{"compound": "Ti2S3Se", "system": "sheet", "method": "revTPSS", "theoretical band gap [eV]": 0.36}
{"compound": "cubic ZnS", "system": "(001) biaxial strain, ε = +1.2%", "method": "Stillinger-Weber (force field)", "strain-induced change in total energy [meV atom⁻¹]": 1.454, "mean in-plane normal stress in the tension-positive convention [GPa]": 0.973}
{"compound": "GaCuSe2", "space_group": "No. 31", "system": "(100) biaxial strain, ε = +1%", "method": "DFT-PBEsol", "density of states within about 0.2 eV of the Fermi energy [states/eV per atom]": 0.050, "strain-induced change in total energy [meV atom⁻¹]": 1.234, "mean in-plane normal stress in the tension-positive convention [GPa]": 0.947}
{"compound": "MgCdSSe", "space_group": "No. 156", "system": "(11-20) biaxial strain, ε = +0.5%", "method": "DFT-PBE", "conduction-band effective mass [mₑ]": 0.17}
{"compound": "WSe3", "space_group": "Pm-3m", "method": "DFT-r2SCAN", "mean atomic volume [Å³ per atom]": 29.6}
{"compound": "hexagonal-diamond Ge", "space_group": "No. 194", "system": "+2.4% [11-20]/[0001] shear strain", "method": "DFT-PBEsol", "softest optical mode frequency at q = 0 (negative if unstable) [cm⁻¹]": 48.57}
{"compound": "ZnTe", "space_group": "F-43m", "system": "+3% uniaxial strain along [110]", "method": "PBE0@PBE", "theoretical band gap [eV]": 2.50, "measured": "unstrained ZnTe (F-43m): band gap = 2.26 eV (bulk)"}
{"compound": "MnFeB2", "space_group": "No. 38", "method": "DFT-PBE", "D_calc [g cm⁻³]": 6.720, "⟨dNN⟩ [angstrom]": 1.979, "cell length a [angstrom]": 2.950, "unit-cell parameter b [angstrom]": 2.941, "lattice constant c [angstrom]": 7.544, "average nearest-neighbor distance at the 7-coordinate Mn site [angstrom]": 2.161}